Calculated properties

Q: What does PBE give for V_C^0 (next to 4 Mo and 2 W) in tetragonal MoWC (I-4m2) (30-atom cell, chemical potentials of the pure elements)?
A: The defect formation energy is 0.74 eV.

Task: estimate the HSE06 result for a neutral P vacancy (next to 4 Al) in BAl3P2As2 (P3m1) (32-atom cell).
Answer: computed largest Eg near the Fermi energy 0.324 eV and computed occupied-unoccupied gap 0.000 eV

Task: estimate the PBE result for tetragonal ordered Zr0.5Ti0.5N (P4/mmm).
Answer: lattice constant a 3.151 Å, unit-cell parameter c 4.438 Å, mass density 6.296 g/cm³, mean NN distance 2.219 Å and shortest interatomic distance d_min 2.219 Å

Task: estimate the MACE-MPA-0 (machine-learned potential) result for hexagonal AgCo (P-6m2).
Answer: average volume per atom 14.7 Å³/atom

Task: estimate the LDA result for a sheet of 2H-WSSe (P63mc) (1 layer) (remark: doubtful).
Answer: electron affinity 4.34 eV

Q: What does LAK give for monoclinic ordered Sc0.5Al0.5N (Cm)?
A: The computed largest Eg near the Fermi energy is 1.464 eV and the computed occupied-unoccupied gap is 1.464 eV.

Q: What does PBE give for a thin (110)-oriented layer of vanadium monoboride (approx. thickness 8 Å, Hf instead of the outermost V)?
A: The magnetic moment per atom is 0.05 μB/atom.

Task: estimate the PBEsol result for rhombohedral PbBaH6(11-20) surface (R-3m) (7.2 Å thin film).
Answer: slab thickness between the outermost nuclei 6.373 Å and shortest interatomic distance d_min 1.879 Å